compound  symmetry  system  measured  method  remark  result
amorphous oxide of Ga and Zn in the atomic ratio 1:5  -  Zn atom (neighbours O at 1.95 and 2.00 Å; H at 1.64 Å; nearest metal Ga at 3.08 Å; 1.64 Å from the defect) at an O vacancy holding one H (charge 0; as H on metal; the missing O was bonded to 4 Zn; nearest metals Zn at 1.9 Å, Zn at 2.0 Å, Zn at 2.1 Å, Zn at 2.4 Å and Zn at 3.6 Å)  -  DFT (r2SCAN)  a learned potential made the glass; this form is never the stable one in HSE06  s-orbital spin population in the atom's PAW sphere -0.003 electrons; l = 1 projected spin population in the atom's PAW augmentation sphere 0.006 electrons; spin-up minus spin-down d occupation in the atom's PAW sphere 0.007 electrons
hafnia (HfO2)  Pca21, orthorhombic  C-for-O substitution, charge +3, at a 4-fold site of O, C1 symmetry, local vibrational mode: the 2nd highest of 2, an asymmetric O-C-O stretch  -  DFT (r2SCAN)  -  proportion of the vibrational mode's kinetic energy localised on the carbon of the defect 0.66; mode kinetic energy fraction on O at 1.40 Å from the defect C atom (higher value of 2 such neighbors) 0.22; mode kinetic energy fraction on O at 1.40 Å from the defect C atom (lower value of 2 such neighbors) 0.10
ordered Hf0.5Zr0.5O2  Pc, monoclinic  C-for-O substitution complexed with a Mg-for-Hf substitution, ordered alloy, lowest-energy configuration for each charge state  -  DD-r2SCAN  the supercell may bias an open shell's anisotropy; not checked against measurements  minimum principal component of the elastic dipole tensor, charge state -1, Fermi level at the valence band maximum (positive for expansion) -2.4 eV; intermediate principal value of the force dipole tensor (elastic dipole, positive for dilation of the crystal) in the -1 charge state, E_F at the valence band top 10.9 eV; largest principal value of the elastic dipole tensor in charge state -1 with the Fermi level at the VBM (positive for lattice expansion) 16.3 eV
InAl3As4  P-43m  Ba on Al's site, an ordered alloy  -  DD-RSH-CAM  -  shortest Ba–As separation, defect charge +2 3.08 angstrom; Ba off-site displacement, q = +2 0.95 angstrom; shortest Ba–As separation, defect charge +1 2.97 angstrom; Ba off-site displacement, q = +1 0.94 angstrom; shortest Ba–As separation, defect charge 0 2.97 angstrom; Ba off-site displacement, q = 0 0.83 angstrom
aluminum nitride (AlN)  -  Sc-for-Al substitution complexed with a Si-for-Al substitution, charge 0, spin 1/2, about C1 symmetry, nucleus: Al with 4 N at 1.87 to 1.90 Å, 5.32 Å from the atom with the most spin  -  hybrid DFT (HSE06)  -  Voronoi atomic spin population ρ 0.009 electrons; s-orbital spin population in the atom's PAW sphere 0.004 electrons; local p-channel spin population (PAW-sphere projection) 0.003 electrons; atomic d spin population ρ_d (PAW sphere) 0.001 electrons
rearranged form of amorphous Al2O3 with F  -  one impact of a neutral 15 eV Ar atom, incident along the normal, on a line that passes 1.32 Å from F 0.7 Å above the top and 1.45 Å from Al 0.5 Å below the top, slab at 0 K, depths below the host's highest atom, negative above it  -  r2SCAN molecular dynamics  one trajectory, not a mean; a learned potential made the glass  projectile kinetic energy E_k at time 47 fs 5.04 eV; projectile kinetic energy E_k at time 59.9 fs 2.79 eV; projectile kinetic energy E_k at time 100.2 fs 2.15 eV; projectile kinetic energy E_k at time 136.2 fs 2.48 eV; projectile kinetic energy E_k at time 154.2 fs 2.59 eV; projectile kinetic energy E_k at time 190.2 fs 2.61 eV
BiSbTe3  P2/m, monoclinic  H-for-Te substitution, ordered alloy, site 2n, 1 × Sb + 2 × Bi at ⟨d⟩ = 3.04 Å  -  r2SCAN+rVV10  -  shortest H–Sb separation, defect charge +1 1.80 angstrom; H off-site displacement, q = +1 1.20 angstrom; shortest H–Sb separation, defect charge -1 1.77 angstrom; H off-site displacement, q = -1 1.28 angstrom
indium phosphide (InP)  -  interstitial H, q = 0, S = 1/2, approximately C_3v symmetry  -  PBEsol on HSE06 geometries  this charge is never the stable one  spin population summed over all H atoms 0.10 electrons; spin population summed over all In atoms 0.47 electrons; spin population summed over all P atoms 0.42 electrons
pristine (10-10)-oriented slab of wurtzite-phase ZnO  -  surface O atom (bonded to Mo of the adsorbate; 4.5 Å above the adsorbate-free surface's top heavy atom) beside reacted MoF6 (split into F5MoO (with O from the slab, on Zn) and F (on Zn)), at a coverage of 0.75/nm²  -  HSE06 ΔSCF on r2SCAN+rVV10 geometries  its lab check passed, but had no case like this; other products may be lower; less sure, as electrons probably drifted into a level that the hole pulls down  binding energy E_b of the oxygen 1s level with respect to the vacuum level of the surface without adsorbates (calibrated to one measured line) 537.55 eV; O 1s core-level shift with respect to the substrate line 2.18 eV
amorphous 1:4:1 indium-gallium-zinc oxide  -  Ga atom (with a share of the trapped electrons; neighbours O at 1.88, 1.95 and 1.97 Å; nearest metal In at 2.91 Å; 1.35 Å from the defect) at an O vacancy with one H 2.6 Å away (charge -1; as H on metal; the missing O was bonded to 1 In and 2 Ga; the metals nearest to the vacant site are Ga at 1.4 Å, In at 1.9 Å, Ga at 2.1 Å, Zn at 3.1 Å and Ga at 3.4 Å)  -  HSE06 ΔSCF on r2SCAN geometries  not checked against measurements; a learned potential made the glass; metals trap two of the electrons, and in HSE06 such forms are almost never as stable as charge +1; without the cell's charged background, about 0.2 eV higher per unit of positive charge  Ga 2p chemical shift in binding energy, referenced to the average of all Ga sites in the defect-free film -0.63 eV
amorphous oxide of Ga and Zn in the atomic ratio 1:2  -  O atom (bonded to 1 Ga and 3 Zn; 3.30 Å from the defect) at an O vacancy with one H 2.6 Å away (charge -1; as H on metal; the missing O was bonded to 4 Zn; the metals nearest to the vacant site are Zn at 1.5 Å, Zn at 1.6 Å, Zn at 1.8 Å, Zn at 2.1 Å and Zn at 3.5 Å)  -  DFT (r2SCAN)  such values missed their lab check; a learned potential made the glass; metals trap two of the electrons, and in HSE06 such forms are almost never as stable as charge +1  ¹⁷O quadrupole coupling constant (C_Q) -2.05 MHz; η (EFG) 0.88
aluminum phosphide (AlP)  F-43m, cubic  -  a = 5.451 Å (sphalerite, 298 K)  DFT (r2SCAN)  -  lattice parameter a 5.474 angstrom